First-principles data

PBE0-D3(BJ)//ωB97X-D3(BJ) predicts that the gas-phase dissociation Y(OAc)3 → Y(OAc)2 + OAc (remark: not checked against measurements) has a bond dissociation energy at 0 K of 5.87 eV.
B2GP-PLYP-D3(BJ)//ωB97X-D3(BJ) gives the gas-phase dissociation AlCl2(iPr-amd) → AlCl2 + iPr-amd (iPr-amd: N,N'-diisopropylacetamidinato) (remark: not checked against measurements) a bond dissociation energy at 0 K of 5.58 eV.
CCSD(T)//ωB97X-D3(BJ) gives Cl atom loss from gaseous TaCl4(NH2) to form TaCl3(NH2) (remark: not checked against measurements) a bond dissociation energy at 0 K of 3.93 eV.
CCSD(T)//ωB97X-D3(BJ) gives the gas-phase dissociation SbCl2(OSiMe3) → SbCl(OSiMe3) + Cl (remark: not checked against measurements) a bond dissociation energy at 0 K of 3.54 eV.
ωB97M-V//ωB97X-D3(BJ) gives the gas-phase dissociation CrO2H(NMe2) → Cr(O)H(NMe2) + O (remark: not checked against measurements; unsure, as CCSD(T) disagrees; the double hybrid and the other functionals disagree) a bond dissociation energy at 0 K of 4.83 eV.
B2GP-PLYP-D3(BJ)//ωB97X-D3(BJ) gives the gas-phase dissociation Ir(iPr-amd)(C2H4) → Ir(iPr-amd) + C2H4 (iPr-amd: N,N'-diisopropylacetamidinato) (remark: not checked against measurements) a bond dissociation energy at 0 K of 2.64 eV.
B2GP-PLYP-D3(BJ)//ωB97X-D3(BJ) gives the gas-phase dissociation TaCl4(Me-amd) → TaCl3(Me-amd) + Cl (Me-amd: N,N'-dimethylacetamidinato) (remark: not checked against measurements) a bond dissociation energy at 0 K of 4.01 eV.
r2SCAN-D4//ωB97X-D3(BJ) predicts that the gas-phase dissociation SbMe2(NHtBu) → SbMe(NHtBu) + CH3 (remark: not checked against measurements) has a bond dissociation energy at 0 K of 2.20 eV.
CCSD(T)//ωB97X-D3(BJ) predicts that bond scission in a free Zr(GeH3)Cl3 molecule to form ZrCl3 and GeH3 (remark: not checked against measurements) has a bond dissociation energy at 0 K of 2.37 eV.
B2GP-PLYP-D3(BJ)//ωB97X-D3(BJ) gives the gas-phase dissociation Ru(acac)2(cod) → Ru(acac)2 + cod (acac: acetylacetonato, cod: 1,5-cyclooctadiene) (remark: not checked against measurements) a bond dissociation energy at 0 K of 2.56 eV.
CCSD(T)//ωB97X-D3(BJ) gives the gas-phase dissociation VCl3(SMe) → VCl3 + SMe (remark: not checked against measurements; some of this molecule's thresholds have a large triples correction) a bond dissociation energy at 0 K of 2.55 eV.
r2SCAN-D4//ωB97X-D3(BJ) gives the gas-phase dissociation MgCl(NEtMe) → Mg(NEtMe) + Cl (remark: not checked against measurements) a bond dissociation energy at 0 K of 4.82 eV.
r2SCAN-D4//ωB97X-D3(BJ) gives the gas-phase dissociation FeCpMe(CO)2 → FeMe(CO)2 + Cp (remark: not checked against measurements; the double hybrid and the other functionals disagree; a ground state's spin is unsure) a bond dissociation energy at 0 K of 3.97 eV.
ωB97M-V//ωB97X-D3(BJ) predicts that the gas-phase dissociation CrCp(NH2) → Cr(NH2) + Cp (remark: not checked against measurements) has a bond dissociation energy at 0 K of 3.51 eV.
PBE0-D3(BJ)//ωB97X-D3(BJ) predicts that the gas-phase dissociation CrCp(OH) → Cr(OH) + Cp (remark: not checked against measurements) has a bond dissociation energy at 0 K of 3.18 eV.
r2SCAN-D4//ωB97X-D3(BJ) predicts that the gas-phase dissociation W(CO)5(SMe2) → W(CO)5 + Me2S (remark: not checked against measurements) has a bond dissociation energy at 0 K of 1.63 eV.